compound & system & theory & remark & result \\
\hline
excess hydrogen atom in a-Ni₅₀Zr₅₀ & average over simulation cells & r2SCAN on a learned potential's geometries & a learned potential made the glass; too high, as those sites weren't relaxed in DFT & median energy of its other sites above the most stable 0.60 eV \\
bare Ru(0001) & reaction Hf(NEtMe)4 → C12H31HfN4* + H* (by C-H scission; Hf(NEtMe)4 = tetrakis(ethylmethylamido)hafnium) at a full inhibitor layer of trimethoxy(propyl)silane (bound by Si(nPr)(OMe)3 → SiC6H15O3* + ½ H2; 1.9 per nm²), less one molecule per cell,, 1.57 nm² cell & rev-vdW-DF2//r2SCAN+rVV10 & not checked against measurements & transition-state energy referenced to the reactants at infinite separation -0.60 eV; activation barrier relative to the adsorbed state 0.96 eV; transition-state destabilization by the inhibitor (positive if raised), inhibited minus uninhibited surface at their respective best sites 2.11 eV; E(adsorbed products) − E(separated reactants) -1.42 eV \\